Compound	Symmetry	Functional	Result
B2LiO6Ta	R-3, no. 148	DFT (r2SCAN)	volumetric mass density 5.15 g/cc; energy relative to competing phases 61 meV per atom; cohesive energy per atom 6.62 eV per atom
titanium mercury cadmium boride (Ti3Hg2Cd3B4)	P-6m2, no. 187	DFT (r2SCAN)	volumetric mass density 8.82 g/cc; energy relative to competing phases 35 meV per atom; cohesive energy per atom 4.12 eV per atom; electronic density of states at the Fermi level N(EF) 0.33 per eV per atom
C15 LaRh2	Fd-3m, no. 227	DFT (r2SCAN)	volumetric mass density 10.22 g/cc; energy relative to competing phases -107 meV per atom; cohesive energy per atom 5.67 eV per atom; electronic density of states at the Fermi level N(EF) 0.41 per eV per atom
CoSO3·H2O	P21/c, no. 14	r2SCAN+rVV10	volumetric mass density 3.25 g/cc; energy relative to competing phases 104 meV per atom; cohesive energy per atom 4.19 eV per atom